First-principles data

Crystal, Symmetry, Case, Functional, Result
NbPt6Ni2, "C2/m, No. 12", "(100) face, 16.5 Å thin film", HSE, density of states within about 0.2 eV of the Fermi level 0.579 states/eV per atom
NbSnS2Se2, "C2/m, No. 12", "2D sheet, 1-layer", rev-vdW-DF2, density of states within about 0.2 eV of the Fermi level 0.435 states/eV per atom
ZrAuIn, "F-43m, No. 216", "(110) face, 11.3 Å thin film", HSE, computed band gap 0.00 eV
Ba2Bi, "I4/mmm, No. 139", "neutral V_Bi, supercell size: 30 atoms", r²SCAN+SOC, density of states within about 0.4 eV of the Fermi level 0.738 states/eV per atom